With optB88-vdW//rev-vdW-DF2, we obtain for *SiF2N(CH3)2 → *SiFN(CH3)2 + *F on t-WSi2(112) (tetragonal phase, Si-terminated) (remark: not checked against measurements) a reaction energy E_rxn, non-interacting separate adsorbates of 0.33 eV.

With GGA-PBEsol, we obtain for calcium-doped ZrO2, monoclinic P21/c polymorph, 3.12% cation-site substitution, 1.56% of O sites vacant as compensation (film constrained in plane to the (001) net of the polar phase, biaxially strained by 0%, own lowest-energy orientation, alloy modeled by one Zr31CaO63 SQS) (remark: not checked against measurements) an energy relative to the polar orthorhombic Pca2_1 film of -40.7 meV per formula unit.

Calculations on Ni(iPr-dad)2 adsorbed on Ni-terminated δ-Ni2Si(100) (axes b < a < c) (iPr-dad: 1,4-diisopropyl-1,4-diazabutadiene) with detailed balance with unit sticking on r2SCAN+rVV10//rev-vdW-DF2 (remark: the same calculation in rev-vdW-DF2 missed its lab check on binding energies; may include the slab's own magnetism) yield a log10 of the rate constant for desorption in s⁻¹ at 200 °C of -10.8, a log10 of the rate constant for desorption in s⁻¹ at 300 °C of -5.4 and a log10 of the rate constant for desorption in s⁻¹ at 400 °C of -1.6.

With HSE, we obtain for a nitrogen interstitial defect (N_i) in diamond (carbon) (charge 0, spin 1/2, about C2v symmetry, nucleus: C with 4 C at 1.42 to 1.58 Å, 1.42 Å from the atom with the most spin, mean of 2 alike) a ¹³C Fermi contact term a of -26.2 MHz, a dipolar ¹³C hyperfine coupling constant T (A∥ = a_iso + 2T) of -1.41 MHz, a spin density integrated over the atom's Voronoi cell of -0.003 electrons, a site-projected net spin of s character (PAW sphere) of -0.004 electrons and an atomic p spin population ρ_p (PAW sphere) of -0.018 electrons.